crystal	system	theory	remark	triplet-to-singlet electronic energy change [eV]
gaseous Ni(OH)(dmap)	name: (1-dimethylamino-2-propoxo)(hydroxo)nickel	B2GP-PLYP-D3(BJ)//ωB97X-D3(BJ)	the singlet is spin-contaminated, so the true gap may differ much	0.65